Computed values

## tetragonal AgInSiSe4 [I-4], Al incorporated on the Si sublattice (AlSi)
r²SCAN, against HSE06's band edges results
acceptor energy level E_A measured from the top of the valence band: 0.44 eV
deepest defect level measured from the nearest band edge: 0.44 eV
peak emission energy E_em of the defect: 1.61 eV
classical capture barrier height in the configuration coordinate diagram: 2.81 eV

## cubic yttrium scandium gallium garnet [Ia-3d]
a learned potential, on slabs that it relaxed and DFT didn't results
average surface energy of the equilibrium crystal shape from slabs relaxed with a machine-learned potential rather than DFT: 1.90 J/m2
area fraction of the dominant facet family in the Wulff shape (MLIP-relaxed slabs, no DFT relaxation): 69 %
flatness of the Wulff construction from slabs optimized with a machine-learned interatomic potential and not with DFT: 1
Wulff shape elongation (MLIP-relaxed slabs, no DFT relaxation): 1
Wulff shape sphericity (MLIP-relaxed slabs, no DFT relaxation): 0.97

## cubic Zn3Ga10As4Te12 [P-43n]
r²SCAN+rVV10 results
enthalpy of formation: -0.43 eV/atom

## Tm2ZrS5 [Pnma]
r²SCAN+rVV10 results
remark: 4f moments left out
magnetization M: 0.00 μB/atom

## monoclinic La2CuNbO6 [P2_1/c]
r2SCAN results
enthalpy of formation: -2.98 eV/atom

## rhombohedral AgAu5 [R32]
r2SCAN results
magnetization M: 0.00 μB/atom

## tetragonal Ba4Nb12O19 [I4/mmm]
r2SCAN results
volume per atom: 13.6 Å³/atom

## tetragonal La2Sc3RuSn2 [P4/mmm], interstitial N (N_i)
r2SCAN results
binding energy (BE) of one additional N atom: 4.33 eV
ΔV on adding one N atom: -2.1 Å³
total magnetic moment of the cell with one extra N atom relative to the pristine cell: -1.58 μ_B

## tetragonal ordered Sn0.25Ge0.25Si0.5 [I-42d]
r2SCAN results
bulk modulus K: 73 GPa

## LiBa2OsO6 [Fm-3m]
r²SCAN+U results
site magnetic moment (max.): 0.46 μ_B
magnetization: 0.09 T
magnetic energy difference ΔE = E_other − E_FM (lowest-energy other order): 5 meV per magnetic atom

## tetragonal Cu16In8Al7ReS32 [P-4]
r²SCANh results
magnetization M: 0.00 μB/atom

## orthorhombic Pd6SiSb [Pmc2_1]
r2SCAN results
bulk modulus K: 141 GPa

## trigonal NiAlTe2 [P-3m1], (0001) surface plane, nonmagnetic calculation
r²SCAN+rVV10 results
work function φ: 3.57 eV

## trigonal CsLuSc2Zr2N6 [P-3m1], (0001) surface plane
r2SCAN results
r2SCAN-calculated adsorption energy E_ads for H2O: -1.24 eV

## tetragonal ordered Hf0.25Zr0.75O2 [I-42m], neutral missing Zr atom (VZr)
r2SCAN results
net magnetic moment of the vacancy supercell relative to the pristine supercell: 0.00 μ_B

## Zr4Co7Cu [R-3m]
r2SCAN results
density ρ: 8.23 g/cm^3
cohesive energy of the solid: 5.17 eV/atom
DOS(E_F): 0.818 per eV per atom

## triclinic CsAgHg2Si2Te6 [P-1]
r²SCAN+rVV10 results
density ρ: 5.69 g/cm^3
cohesive energy of the solid: 2.82 eV/atom

## tetragonal Sm5Ag2Sb [I4/mcm]
r²SCAN+rVV10 results
bulk modulus K: 59 GPa

## hexagonal InHf2GeTe2 [P6_3/mmc]
r2SCAN results
bulk modulus K: 54 GPa

## monoclinic Ti8N7 [C2/m]
r2SCAN results
magnetization M: 0.00 μB/atom

## LiAg2GaAl2O6 [R-3m], Be on Al's site
r²SCAN, against HSE06's band edges results
dopant acceptor ionization energy E_A − E_V: 0.34 eV
deepest defect level measured from the nearest band edge: 0.34 eV

## monoclinic AlTi2Se4 [Pm]
r²SCAN+rVV10 results
magnetization M: 0.19 μB/atom

## CaFe2O4-type magnesium aluminum oxide
HSEsol results
magnetization M: 0.00 μB/atom

## monoclinic AgCd2GaSe2S2 [Cm]
r²SCAN+rVV10 results
bulk modulus K: 52 GPa